Within r2SCAN, a freestanding sheet of WReSeS3 (uniaxial ε = +2% along the shortest lattice translation) is found to have a transverse in-plane strain ε_trans of -0.473 %.

A sheet of InGa2TeSe2 (+1% uniaxial strain in its plane, at right angles to a shortest lattice vector) was studied in r2SCAN, where its transverse in-plane strain ε_trans equals -0.235 %.

A freestanding sheet of NbWTe4 (+1% in-plane uniaxial strain perpendicular to the shortest lattice vector) was studied in r2SCAN, where its transverse in-plane strain ε_trans equals -0.110 %.